HSE06 predicts that oxygen vacancy (V_O) in the vicinity of the GeO2/Ge(001) interface (Ge side of interface 2, 0.8 Å in, site bound to 2 Ge) (remark: one site in one model; one charge is only metastable; not converged with the cell's size; this method missed its lab check) has a vertical trap level E_T − E_V(Ge) for charge -1 → 0 of 0.75 eV, a structural relaxation energy after vertical charging, q = -1 to q = 0 of 0.09 eV and a ΔQ (0/-1) of 2.9 amu^½ Å.